Simulation summary

Crystal & Space group & Theory & Remark & Maximum zone-center phonon frequency (no LO-TO splitting) [1/cm] \\
\hline
SbScS2Te & Imm2 & PET-OMAD-S (machine-learned potential) & without LO-TO splitting & 335 \\